| formula | symmetry | functional | mean Bader basin volume (Ca) [Å³] | mean Bader basin volume (Au) [Å³] | mean Bader basin volume (Al) [Å³] |
|---|---|---|---|---|---|
| orthorhombic CaAu5Al2 | Immm, orthorhombic | r2SCAN meta-GGA | 14.3 | 25.7 | 7.1 |